| compound | case | method | remark | core-level In 3d5/2 binding-energy shift (relative to the substrate's own line) [eV] |
|---|---|---|---|---|
| surface-hydroxylated bixbyite-structured In2O3(111) bearing 3.4 bridge-bonded OH per nm² | surface In atom (bonded to 5 O; 1.5 Å below the adsorbate-free surface's top heavy atom) beside the adsorbed product of the step O-H* + Si2Cl6 → O-Si(SiCl3)Cl2* + HCl (SiCl3 = trichlorosilyl), areal coverage of 0.56 per square nanometer | PBEsol ΔSCF on r2SCAN+rVV10 geometries | its lab check passed, but had no case like this; the product may have lower forms | 0.47 |